DFT results

Task: estimate the r2SCAN on r2SCAN+rVV10 geometries result for intact adsorbed MgCp2 on bare NiSi(010), in the setting Pnma, whose b is the shortest axis (coverage 0.89 per nm²) (remark: the thin slab distorts; the surface is metastable, as it has a lower form; partly dissociated, with a bond stretched by over 18%; at best metastable, as a reacted form is lower).
Answer: work function with the adsorbate 4.18 eV